DFT results

Compound; Symmetry; Case; Theory; Calculated E_gap [eV]
hexagonal BTe3O3F15; P6_3/m; biaxially strained by +3% in the (0001) plane; TPSSh; 5.77
rhombohedral Ga7NAs6; R3m; -; GAM; 0.00
monoclinic SnSO3; P2_1/m; constrained to the PbSO3 lattice; AM05; 2.71
orthorhombic zirconium rhodium phosphide (ZrRhP); Pnma; -; optB86b-vdW; 0.00